[r2SCAN meta-GGA] a-InGaZnO4 model prepared by cooling at 270 K/ps, Ga atom (neighbours O at 1.81, 1.82, 1.84 and 1.93 Å; nearest metal Ga at 2.90 Å; 2.45 Å from the defect) at interstitial H (charge +1; as a hydroxyl; nearest metals Ga at 2.5 Å, Zn at 2.5 Å, Ga at 2.7 Å, Ga at 3.4 Å and In at 3.4 Å) (remark: such values missed their lab check; a learned potential made the glass): quadrupole coupling C_Q of ⁷¹Ga = 25.4 MHz, field-gradient asymmetry η = 0.56
[r2SCAN meta-GGA] amorphous In-Ga oxide (In:Ga = 1:5), Ga atom (bonded to 4 O; 3.78 Å from the defect) at an O vacancy holding one H (charge -1; as H on metal; the missing O was bonded to 3 Ga; nearest metals Ga at 1.6 Å, In at 1.8 Å, Ga at 2.1 Å, Ga at 3.1 Å and Ga at 3.4 Å) (remark: such values missed their lab check; a learned potential made the glass; metals trap two of the electrons, and in HSE06 such forms are almost never as stable as charge +1): quadrupole coupling C_Q of ⁷¹Ga = -16.9 MHz, field-gradient asymmetry η = 0.29